First-principles data

Task: estimate the SevenNet-l3i5 (machine-learned potential) result for O substituting for F (site 1 of 2) in a sheet of PdTaF6 (1 in 24).
Answer: substitutional energy 0.9 eV

Task: estimate the GGA-PBEsol result for Zr substituting for Ti (site 1 of 2) in BaSr2Ti3O9 in P-3m1 (1 in 6).
Answer: substitutional energy -0.4 eV